DFT results

| Crystal | System | Theory | Result |
|---|---|---|---|
| aqueous-phase [VO(H$_{3}$SiO$_{4}$)(H$_{2}$O)$_{4}$]+ | distorted octahedral, doublet, ligand bound by 1 O, protonated at O ×3; ligand, in any protonation state: silicate | B3LYP-D4/C-PCM with no outer waters | O-H bond length of the most positive H 0.972 Å; zero-point energy 397.7 kJ/mol; coordination number of V 6 |
| aqueous [Pt(HSO4)(H2O)3]⁺ | square planar, singlet, ligand bound by 1 sulfuryl O, protonated at sulfuryl O; ligand, in any protonation state: sulfate | B3LYP-D4/C-PCM with no outer waters | O-H bond length of the most positive H 0.976 Å; zero-point energy 279.7 kJ/mol; coordination number of Pt 4 |
| [Cr(SO$_{4}$)(OH)(H$_{2}$O)$_{4}$] species in an aqueous medium | octahedral, quartet, ligand bound by 1 sulfuryl O; ligand, in any protonation state: sulfate | B3LYP-D4/C-PCM with no outer waters | O-H bond length of the most positive H 0.973 Å; zero-point energy 346.6 kJ/mol; coordination number of Cr 6 |
| aqueous [Ce(C7H4O3)(H2O)6]⁺ | square antiprismatic, doublet, ligand bound by 1 carboxyl O and 1 phenolic O; ligand, in any protonation state: salicylate | B3LYP-D4/C-PCM with no outer waters | O-H bond length of the most positive H 0.970 Å; zero-point energy 620.4 kJ/mol; coordination number of Ce 8 |
| Pt(C$_{3}$H$_{2}$O$_{4}$)(OH)(H$_{2}$O)⁻ (aq) | square planar, singlet, ligand bound by 2 carboxyl O; ligand, in any protonation state: malonate | B3LYP-D4/C-PCM with no outer waters | O-H bond length of the most positive H 0.974 Å; zero-point energy 244.9 kJ/mol; coordination number of Pt 4 |
| aqueous [Ce(C2O4)(OH)(H2O)5]⁺ | square antiprismatic, singlet, ligand bound by 2 carboxyl O; ligand, in any protonation state: oxalate | B3LYP-D4/C-PCM with no outer waters | O-H bond length of the most positive H 0.971 Å; zero-point energy 412.0 kJ/mol; coordination number of Ce 8 |
| aqueous [TaO(C2H4NO2)2(OH)2]⁻ | pentagonal bipyramidal, singlet, ligand bound by 2 amine N and 2 carboxyl O; ligand, in any protonation state: glycinate | B3LYP-D4/C-PCM with no outer waters | O-H bond length of the most positive H 0.968 Å; zero-point energy 446.0 kJ/mol; coordination number of Ta 7 |
| aqueous-phase [HgBr(H$_{2}$O)$_{4}$]+ | distorted square-based pyramidal, singlet spin state | B3LYP-D4/C-PCM with no outer waters | O-H bond length of the most positive H 0.973 Å; zero-point energy 250.9 kJ/mol; coordination number of Hg 5 |
| aqueous-phase [Ru(C$_{2}$H$_{7}$NO)(OH)(H$_{2}$O)$_{4}$]+ | octahedral, singlet, ligand bound by 1 amine N, protonated at alcohol O; ligand, in any protonation state: ethanolamine | B3LYP-D4/C-PCM with no outer waters | O-H bond length of the most positive H 0.972 Å; zero-point energy 566.8 kJ/mol; coordination number of Ru 6 |
| Mn(SO$_{4}$)(OH)(H$_{2}$O)$_{4}$⁻ (aq) | distorted octahedral, sextet, ligand bound by 1 sulfuryl O; ligand, in any protonation state: sulfate | B3LYP-D4/C-PCM with no outer waters | O-H bond length of the most positive H 0.971 Å; zero-point energy 330.9 kJ/mol; coordination number of Mn 6 |
| aqueous-phase [Co(C$_{7}$H$_{5}$O$_{2}$)(H$_{2}$O)$_{5}$]+ | octahedral, quartet, ligand bound by 1 carboxyl O; ligand, in any protonation state: benzoate | B3LYP-D4/C-PCM with no outer waters | O-H bond length of the most positive H 0.971 Å; zero-point energy 598.4 kJ/mol; coordination number of Co 6 |
| [Cr(NH$_{2}$OH)(OH)(H$_{2}$O)$_{4}$]²⁺(aq) | octahedral, quartet, ligand bound by 1 O on N, protonated at amine N; ligand, in any protonation state: hydroxylamine | B3LYP-D4/C-PCM with no outer waters | O-H bond length of the most positive H 0.973 Å; zero-point energy 415.4 kJ/mol; coordination number of Cr 6 |
| aqueous [Mn(C2H6O7P2)(H2O)4]⁺ | octahedral, quintet, ligand bound by 2 phosphoryl O, protonated at alcohol O and phosphoryl O ×2; ligand, in any protonation state: 1-hydroxyethane-1,1-diphosphonate | B3LYP-D4/C-PCM with no outer waters | O-H bond length of the most positive H 0.974 Å; zero-point energy 546.5 kJ/mol; coordination number of Mn 6 |
| aqueous [Cu(C5H10NO2S)(H2O)3]⁺ | octahedral, doublet, ligand bound by 1 amine N, 1 carboxyl O and 1 thioether S; ligand, in any protonation state: L-methioninate | B3LYP-D4/C-PCM with no outer waters | O-H bond length of the most positive H 0.972 Å; zero-point energy 604.1 kJ/mol; coordination number of Cu 6 |
| [Rh(C$_{5}$H$_{7}$O$_{2}$)(H$_{2}$O)$_{4}$]²⁺(aq) | octahedral, singlet, ligand bound by 2 carbonyl O; ligand, in any protonation state: acetylacetonate | B3LYP-D4/C-PCM with no outer waters | O-H bond length of the most positive H 0.975 Å; zero-point energy 569.2 kJ/mol; coordination number of Rh 6 |
| aqueous-phase [Pt(C$_{2}$HO$_{4}$)(H$_{2}$O)$_{3}$]+ | square planar, singlet, ligand bound by 1 carboxyl O, protonated at carboxyl O; ligand, in any protonation state: oxalate | B3LYP-D4/C-PCM with no outer waters | O-H bond length of the most positive H 0.976 Å; zero-point energy 306.2 kJ/mol; coordination number of Pt 4 |